Calculated properties

r²SCAN with half a core hole gives an O atom (of a hydroxyl; neighbours In at 2.20 Å (which has 6 O), In at 2.22 Å (6 O), In at 2.22 Å (6 O); H at 0.982 Å; 0.98 Å from the defect) at interstitial H (charge +1; as a hydroxyl; nearest metals Zn at 2.4 Å, Zn at 2.4 Å, In at 2.7 Å, In at 2.7 Å and In at 2.7 Å) in low-density amorphous InGaZnO4 (5.24 g/cm³) (1 eV broadening applied, energy calibrant: measured ZnO peak) (remark: not checked against measurements; a learned potential made the glass) a X-ray absorption cross-section σ at O K-edge peak 1 of 2 of 0.73 Mb and an O K-edge absorption cross section at the 2nd of 2 peaks of 1.56 Mb.

r²SCAN with a full core hole predicts that an O atom (neighbours Ga at 1.85 Å (which has 5 O), Ga at 1.87 Å (4 O), Ga at 2.06 Å (5 O)) in amorphous Ga-Zn oxide (Ga:Zn = 5:1) (defect-free, quenched sample 4, 1 eV broadening, energy scale calibrated to ZnO's measured peak) (remark: not checked against measurements; a learned potential made the glass) has a X-ray absorption cross-section σ at O K-edge peak 1 of 3 of 1.16 Mb, an O K-edge absorption cross section at the 2nd of 3 peaks of 0.83 Mb and an O K-edge absorption cross section at the 3rd of 3 peaks of 0.52 Mb.

LAK with a full core hole on r²SCAN geometries gives an O atom (of a hydroxyl; neighbours Ga at 1.96 Å (which has 5 O), In at 2.15 Å (6 O); H at 0.995 Å; 1.0 Å from the defect) at interstitial H (charge +1; as a hydroxyl; nearest metals Ga at 2.4 Å, Ga at 2.5 Å, In at 2.5 Å, Ga at 2.8 Å and Ga at 2.9 Å) in amorphous oxide of In and Ga in the atomic ratio 1:5 (1 eV broadening applied, energy calibrant: measured ZnO peak) (remark: not checked against measurements; a learned potential made the glass) a X-ray absorption cross-section σ at O K-edge peak 1 of 4 of 0.93 Mb, an O K-edge absorption cross section at the 2nd of 4 peaks of 1.20 Mb, an O K-edge absorption cross section at the 3rd of 4 peaks of 0.95 Mb and a maximum cross-section of the 4th of 4 peaks in the O K-edge absorption spectrum of 0.52 Mb.

r²SCAN with half a core hole gives an O atom (neighbours Zn at 1.87 Å (which has 4 O), Zn at 1.97 Å (4 O), Zn at 2.03 Å (4 O), In at 2.23 Å (5 O); 3.72 Å from the defect) at an O vacancy (charge +2; the missing O was bonded to 1 In and 3 Zn; nearest metals Zn at 2.0 Å, Zn at 2.0 Å, In at 2.4 Å, Zn at 2.5 Å and Zn at 2.9 Å) in In-Ga-Zn oxide (amorphous, 1:3:6 metal atomic ratio) (1 eV broadening applied, energy calibrant: measured ZnO peak) (remark: not checked against measurements; a learned potential made the glass) a X-ray absorption cross-section σ at O K-edge peak 1 of 4 of 0.98 Mb, an O K-edge absorption cross section at the 2nd of 4 peaks of 0.88 Mb, an O K-edge absorption cross section at the 3rd of 4 peaks of 1.00 Mb and a maximum cross-section of the 4th of 4 peaks in the O K-edge absorption spectrum of 0.54 Mb.

LAK with a full core hole on r²SCAN geometries predicts that an O atom (neighbours Ga at 1.94 Å (which has 5 O), Ga at 2.08 Å (6 O), In at 2.14 Å (6 O), In at 2.29 Å (6 O)) in In-Ga-Zn oxide (amorphous, 3:2:1 metal atomic ratio) (melt-quench model no. 5, without defects, 1 eV smearing, energy calibration from the experimental ZnO peak position) (remark: not checked against measurements; a learned potential made the glass) has a X-ray absorption cross-section σ at O K-edge peak 1 of 3 of 1.07 Mb, an O K-edge absorption cross section at the 2nd of 3 peaks of 0.90 Mb and an O K-edge absorption cross section at the 3rd of 3 peaks of 0.95 Mb.

LAK with a full core hole on r²SCAN geometries gives an O atom (neighbours Zn at 1.95 Å (which has 4 O), Zn at 1.97 Å (4 O), Zn at 1.97 Å (4 O), Zn at 2.00 Å (4 O)) in amorphous oxide of Ga and Zn in the atomic ratio 1:5 (melt-quench model no. 2, without defects, 1 eV smearing, energy calibration from the experimental ZnO peak position) (remark: not checked against measurements; a learned potential made the glass) an O K-edge XANES peak cross-section (only peak) of 1.30 Mb.

r²SCAN with a full core hole predicts that an O atom (neighbours Zn at 1.95 Å (which has 4 O), Zn at 1.96 Å (4 O), Zn at 1.96 Å (4 O), Zn at 2.01 Å (4 O)) in amorphous In-Zn oxide (In:Zn = 1:5) (defect-free, quenched sample 4, 1 eV broadening, energy scale calibrated to ZnO's measured peak) (remark: not checked against measurements; a learned potential made the glass) has a X-ray absorption cross-section σ at O K-edge peak 1 of 3 of 1.15 Mb, an O K-edge absorption cross section at the 2nd of 3 peaks of 0.48 Mb and an O K-edge absorption cross section at the 3rd of 3 peaks of 0.35 Mb.

LAK with a full core hole on r²SCAN geometries gives an O atom (neighbours In at 2.06 Å (which has 5 O), In at 2.14 Å (5 O), In at 2.14 Å (5 O)) in amorphous In-Ga oxide (In:Ga = 3:1) (defect-free, quenched sample 8, 1 eV broadening, energy scale calibrated to ZnO's measured peak) (remark: not checked against measurements; a learned potential made the glass) a X-ray absorption cross-section σ at O K-edge peak 1 of 5 of 0.89 Mb, an O K-edge absorption cross section at the 2nd of 5 peaks of 0.63 Mb, an O K-edge absorption cross section at the 3rd of 5 peaks of 0.78 Mb, a maximum cross-section of the 4th of 5 peaks in the O K-edge absorption spectrum of 0.38 Mb and a maximum cross-section of the 5th of 5 peaks in the O K-edge absorption spectrum of 0.38 Mb.

r²SCAN with a full core hole gives an O atom (neighbours Zn at 1.97 Å (which has 4 O), Zn at 1.98 Å (4 O), Zn at 2.00 Å (4 O), Zn at 2.02 Å (4 O)) in amorphous In-Zn oxide (In:Zn = 1:2) (defect-free, quenched sample 1, 1 eV broadening, energy scale calibrated to ZnO's measured peak) (remark: not checked against measurements; a learned potential made the glass) a X-ray absorption cross-section σ at O K-edge peak 1 of 3 of 1.09 Mb, an O K-edge absorption cross section at the 2nd of 3 peaks of 1.14 Mb and an O K-edge absorption cross section at the 3rd of 3 peaks of 0.35 Mb.

r²SCAN with a full core hole gives an O atom (neighbours Zn at 1.95 Å (which has 4 O), In at 2.09 Å (6 O), In at 2.11 Å (6 O)) in amorphous In-Zn oxide (In:Zn = 2:1) (defect-free, quenched sample 2, 1 eV broadening, energy scale calibrated to ZnO's measured peak) (remark: not checked against measurements; a learned potential made the glass) a X-ray absorption cross-section σ at O K-edge peak 1 of 5 of 0.85 Mb, an O K-edge absorption cross section at the 2nd of 5 peaks of 0.66 Mb, an O K-edge absorption cross section at the 3rd of 5 peaks of 0.69 Mb, a maximum cross-section of the 4th of 5 peaks in the O K-edge absorption spectrum of 0.57 Mb and a maximum cross-section of the 5th of 5 peaks in the O K-edge absorption spectrum of 0.44 Mb.

r²SCAN with a full core hole predicts that an O atom (neighbours In at 2.07 Å (which has 5 O), In at 2.07 Å (6 O), In at 2.26 Å (6 O), In at 2.48 Å (6 O); 2.74 Å from the defect) at an O vacancy (charge +2; the missing O was bonded to 1 In and 2 Zn; nearest metals In at 2.2 Å, Zn at 2.3 Å, Zn at 2.5 Å, In at 3.2 Å and In at 3.7 Å) in amorphous oxide of In and Zn in the atomic ratio 5:1 (1 eV broadening applied, energy calibrant: measured ZnO peak) (remark: not checked against measurements; a learned potential made the glass) has a X-ray absorption cross-section σ at O K-edge peak 1 of 3 of 0.92 Mb, an O K-edge absorption cross section at the 2nd of 3 peaks of 0.88 Mb and an O K-edge absorption cross section at the 3rd of 3 peaks of 0.37 Mb.

r²SCAN with a full core hole gives an O atom (neighbours Zn at 1.86 Å (which has 3 O), Ga at 1.87 Å (4 O), Ga at 1.97 Å (4 O); 2.21 Å from the defect) at an O vacancy (charge +2; the missing O was bonded to 1 Ga and 3 Zn; nearest metals Ga at 2.1 Å, Zn at 2.2 Å, Zn at 2.4 Å, Zn at 3.1 Å and Zn at 3.1 Å) in amorphous oxide of Ga and Zn in the atomic ratio 1:2 (1 eV broadening applied, energy calibrant: measured ZnO peak) (remark: not checked against measurements; a learned potential made the glass) a X-ray absorption cross-section σ at O K-edge peak 1 of 3 of 1.22 Mb, an O K-edge absorption cross section at the 2nd of 3 peaks of 1.01 Mb and an O K-edge absorption cross section at the 3rd of 3 peaks of 0.47 Mb.